Simulation summary

RuF3 on the CH3-modified RuAl(100) slab (aluminum termination, initial CH3 surface density 5.6 per nm²), cell cross-section 1.07 nm^2; RPBE//rev-vdW-DF2 (remark: the same calculation in rev-vdW-DF2 missed its lab check on clean surfaces; the layer rearranges into a higher form than its reference, and a lower one may exist); adsorption energy ΔE_ads (exothermic negative) -5.31 eV
reaction Ru(Cp)* → Ru(cyclo[CCHCHCHCH])* + H* on Ru(10-11); rev-vdW-DF2; d_TS(C-H), breaking bond 1.49 angstrom; magnitude of the imaginary vibrational wavenumber at the saddle point, slab kept rigid 770 cm⁻¹; q_Bader(ads) at the TS -0.14 e; ZPE correction to the forward barrier -0.19 eV
low-density amorphous InGaZnO4 (5.53 g/cm³) with one O atom replaced by F, E_F at CBM, vs. ½F2 and ½O2, original O-site coordination: 1 Ga (1.90 Å) + 3 In (2.25, 2.25, 2.32 Å); DD-PBE0 (remark: a learned potential made the glass; not checked against measurements; one site in one model; includes a lasting rearrangement of the glass; a lower form of another sort isn't counted); E_form, charge state -1 0.24 eV
the reaction MoO(C6H6)* → Mo(C6H6)* + O* on Mo(110) precovered with 10.7 O per nm², 1.12 nm² cell; RPBE//rev-vdW-DF2 (remark: the layer has a lower arrangement that the search missed; the barrier may be far too high, as the path may not begin at the reactant's lowest pose; the layer rearranges into a higher form than its reference, and a lower one may exist; only an estimate, as no saddle converged; it binds differently on the clean surface); transition-state energy relative to that on the clean surface, both referenced to the gas phase 1.79 eV
gas-phase fragmentation pathway [BaO]⁻ → [O]⁻ + Ba; ωB97M-V//ωB97X-D3(BJ) (remark: not checked against measurements); ΔE of dissociation at 0 K 4.39 eV
CH2F2 adsorbed on Ir(111)-(2×2)-O with 0.25 ML O in fcc hollows, molecularly adsorbed at 0.98 per nm²; rev-vdW-DF2 (remark: not checked against measurements); adsorbate binding energy E_b (more negative = stronger binding) -0.27 eV
bare tetragonal SrTiO3(001), TiO2-ended, surface O atom (bonded to 2 Ti and 4 Sr; 1.9 Å below the surface's top heavy atom; one of 8 alike); r²SCAN on r²SCAN+rVV10 geometries (remark: the real surface's full reconstruction is left out); net Bader charge of the oxygen atom in the ground state -1.27 e; q_Bader(O) with the core hole (hole charge included) -0.80 e
h-boron nitride, Rh substituting for B; HSE06 hybrid DFT; closest rhodium–nitrogen distance, charge state -2 1.98 angstrom; displacement of Rh from the lattice site in charge state -2 1.28 angstrom; closest rhodium–nitrogen distance, charge state -3 2.08 angstrom; displacement of Rh from the lattice site in charge state -3 1.04 angstrom
Ru atom dissolved interstitially in amorphous W36Si14N50, starting positions at the largest voids, after relaxation, mean over sites; PBEsol on r²SCAN geometries (remark: not checked against measurements; a learned potential made the glass; the glass settled further at some sites); dissolution energy relative to bulk Ru 0.68 eV
gas-phase reaction AlH2(iPr-amd) → AlH2(CH3) + CH3CH(CH3)NCNCH(CH3)CH3, iPr-amd: N,N'-diisopropylacetamidinate; PBE0-D3(BJ) (remark: not checked against measurements); reaction enthalpy Δ_rH at T = 298 K 274.8 kJ/mol; reaction entropy at 298 K and 1 bar 203 J/(mol K)
the gas-phase reaction W(NtBu)2Br2 → W(NtBu)2Br + Br; r²SCAN-D4//PBE0-D3(BJ); bond dissociation energy at 298 K (as an enthalpy) 386.8 kJ/mol
short-circuited Al(001)/PbTiO3(001)/Al(001) capacitor with a tetragonal P4mm film, 17 cation planes thick, ending in TiO2, fcc Al strained to fit the film, abrupt single-domain model; r²SCAN+rVV10 (remark: this method missed its lab check; sensitive to the k-mesh; carriers spilled into the film in r2SCAN+rVV10, so barriers and fields reflect a pinned band edge, not the interface; includes any change in the interface's bonding); n-type Schottky barrier for P away from the electrode relative to P toward it 0.16 eV; change in electron Schottky barrier height on polarization reversal, scaled to a thick film (P away from minus toward the electrode) 0.17 eV; eff. screening length 0.008 angstrom
α-cristobalite SiO2(101) with 4.9 single silanols per nm², C atom (in C9H21HfO3; bonded to H, O and 2 C; one of 3 alike) of the adsorbed product of the step O-H* + Hf(OiPr)4 → O-Hf(OiPr)3* + iPrOH, coverage 0.61 per nm²; r²SCAN+rVV10 (remark: the product may have lower forms); r(C-H) 1.10 angstrom; r(C-O) 1.42 angstrom; d_C-C 1.52 angstrom; height h above the top non-H atom of the adsorbate-free slab 3.0 angstrom
LaIn3 (Pm-3m, No. 221), crystal structure from r2SCAN; r2SCAN meta-GGA; ρ₀λ figure of merit in the constant-mean-free-path approximation 12.3 ×10⁻¹⁶ Ω m²
S replacing Si at a (110) twin boundary in NiSi (MnP-type), solute coverage 1.47 atoms/nm²; DFT (PBEsol) (remark: not checked against measurements); segregation energy relative to the equivalent site in bulk NiSi (negative if bound), most stable site -0.24 eV
(111)-oriented copper dialuminide surface (I4/mcm, No. 140), outer planes as cut: Cu2/Al/Al2/Al at depths of 0.0/0.2/0.8/1.4 Å, axes: 6.0 × 6.0 × 4.9 Å; r²SCAN+rVV10//rev-vdW-DF2 (remark: not checked against measurements; in this method the crystal is unstable against its neighbouring phases); surface energy γ (at mid-range chemical potentials) 1.8 J/m2